Simulation summary

* Bi₂Se₂Te, atomically thin sheet: PBE+D3(BJ) lattice parameter along the a axis 4.200 Å, average nearest-neighbor distance 2.941 Å, thickness excluding van der Waals radii 7.319 Å